Simulation summary

Calculations on Cd3Hg2S4Te (Imm2) with evGW0@r²SCAN yield a calculated min. direct gap of 0.684 eV.
Calculations on Cs3Ag2Br (P4/mmm) with DFT-LDA yield a formation enthalpy of -0.55 eV/atom.
Calculations on LaAlBr6 (Fm-3m) with r²SCAN (remark: doubtful) yield a harmonic mean of the directional hole effective masses of 1.403 m₀.
With MACE-MPA-0 (machine-learned potential), we obtain for HfSn3Zr4P2 (Fmmm) a formation enthalpy of 0.20 eV/atom.